Calculated properties

transition-state theory on rev-vdW-DF2//r2SCAN+rVV10 run on α-cristobalite SiO2(101) with a single-silanol density of 4.9 nm⁻², reaction O-Ge(OEt)3* + NH3 → O-Ge(NH2)(OEt)2* + EtOH (co-reactant's ligand exchange; following O-H* + Ge(OEt)4 → O-Ge(OEt)3* + EtOH; the grafted Ge is bonded to one O of the surface), simulation box cross-sectional area: 1.63 nm2 (remark: r2SCAN+rVV10 missed its lab check on barriers; a higher saddle may lie on the way; the products lie above the transition state) finished: base-10 logarithm of the forward reaction rate constant (s⁻¹) from the adsorbed complex at 300 °C = 5.1, base-10 logarithm of the forward reaction rate constant (s⁻¹) from the adsorbed complex at 400 °C = 6.0
transition-state theory on RPBE//r2SCAN+rVV10 run on Si(001) 2x1 (rest of the surface covered with H), reaction C3H7* → H* + C3H6(g) (β-hydride elimination; the group's β H atom goes to the Si atom that bore the alkyl) at the two atoms of one dimer (Si-C3H7 and Si-H), simulation box cross-sectional area: 2.36 nm2 (remark: not checked against measurements) finished: log₁₀[k(400 °C)/s⁻¹] for the barrier-crossing step = -9.1, log₁₀[k(600 °C)/s⁻¹] for the barrier-crossing step = -3.8, log₁₀[k(800 °C)/s⁻¹] for the barrier-crossing step = -0.5, log₁₀[k(1000 °C)/s⁻¹] for the barrier-crossing step = 1.8